reaction Ti(N(CH3)2)2Cl2(g) + 3/2 Si2H6(g) → TiSi2(s) + 2 CH3NCH2(g) + SiCl2(g) + 11/2 H2(g) by optB88-vdW//rev-vdW-DF2 (remark: this method missed its lab check, putting depositions too far uphill) -> E_elec(products) − E_elec(reactants) 4.22 eV, ΔG at 200 °C with each gas at 1 bar 0.25 eV, ΔG at 300 °C with each gas at 1 bar -0.46 eV, ΔG at 400 °C with each gas at 1 bar -1.18 eV
Cu (111), bare, (cyclopentadienyl)tris(dimethylamido)hafnium adsorbed on a full inhibitor layer of diethyl sulfide (bound by Et2S → C4H9S* + ½ H2; 2.7 per nm²), 10 Pa gas pressure, 1.48 nm² cell by transition-state theory on r2SCAN+rVV10 (remark: not checked against measurements; with estimated vibrations) -> lg θeq for molecular adsorption at 250 °C, with no reactions considered -9.0